Calculated properties

aqueous [Ir(C2H7NO)(H2O)4]³⁺, octahedral, singlet, ligand bound by 1 alcohol OH and 1 amine N, protonated at coordinated alcohol O; ligand, in any protonation state: ethanolamine
functional: ωB97M-V/SMD//B3LYP-D4 with no outer waters
Wiberg bond order from Ir to the ligand's amine N: 0.55
Wiberg bond order from Ir to the ligand's alcohol OH: 0.39
lowest Wiberg bond order from Ir to water: 0.30
highest Wiberg bond order from Ir to water: 0.39